r²SCAN gives Cs_Ba in barium iridium platinum germanide (Ba2IrPt3Ge4) (P-4m2) (substitution level 1/8) (remark: doubtful: the cells may differ in a second way, such as a distortion that only some of them made, so their differences needn't come from the stated change) a near-Fermi-level density of states (DOS, window half-width ≈ 0.4 eV) of 0.519 states/eV per atom.

r²SCAN gives a neutral C vacancy in Ir2Ni4In2C (P4/mmm) (36-atom cell) (remark: doubtful: the average over energy may be far from the value at the Fermi level itself, and can even change the other way) a near-Fermi-level density of states (DOS, window half-width ≈ 0.4 eV) of 0.710 states/eV per atom.

r²SCAN predicts that V_Al (q = 0) (14-fold site) in intermetallic Ru2IrNiAl4 (R-3m) (supercell of 32 atoms) has a near-Fermi-level density of states (DOS, window half-width ≈ 0.4 eV) of 0.315 states/eV per atom.

AM05 gives Zn substituting for Fe in FeCo2PtNi4 (Pmmm) (1 in 4) a near-Fermi-level density of states (DOS, window half-width ≈ 0.4 eV) of 1.165 states/eV per atom, a degree of spin polarisation around EF of -56.95 %, a net μ_spin per cell of 32.9 Bohr magnetons and a largest on-site spin moment of 2.661 Bohr magnetons.

r²SCAN predicts that Nb18SeS17 (R3m) has a near-Fermi-level density of states (DOS, window half-width ≈ 0.4 eV) of 0.581 states/eV per atom.

HSE predicts that Sb_V (q = 0) in NbVGe2Sb2 (P4mm) (supercell of 24 atoms) has a near-Fermi-level density of states (DOS, window half-width ≈ 0.4 eV) of 0.315 states/eV per atom.

r²SCAN predicts that Ti_Mo (14-fold site) in intermetallic Mo5Al3 (C2/c) (substitution level 1/20) has a near-Fermi-level density of states (DOS, window half-width ≈ 0.4 eV) of 0.542 states/eV per atom.

HSEsol gives Nb_W (q = 0) in intermetallic Nb6WAl (Pm-3) (supercell of 32 atoms) a near-Fermi-level density of states (DOS, window half-width ≈ 0.4 eV) of 0.667 states/eV per atom.